Calculated properties

| crystal | case | theory | remark | result |
|---|---|---|---|---|
| S solute atom at the Σ9 (221) symmetric tilt grain boundary about the [1-10] axis in body-centred cubic Mo | solute concentration at the boundary of 1 atom/0.89 nm² | r2SCAN meta-GGA | not checked against measurements | free-surface segregation energy from a substitutional site in bulk Mo (negative if bound) (solute at its most stable site on either fracture surface) -4.53 eV |
| Zr at the coincidence boundary between Mo (001) and TiN (001) | one solute atom per 0.79 nm², with TiN strained -0.7% and -0.7% to fit a 8:9 surface-cell match at 45° rotation | r2SCAN meta-GGA | not checked against measurements; an idealized interface, with no sites tried inside the TiN | free-surface segregation energy from a substitutional site in bulk Mo (negative if bound) (solute on the Mo fracture surface) -1.36 eV |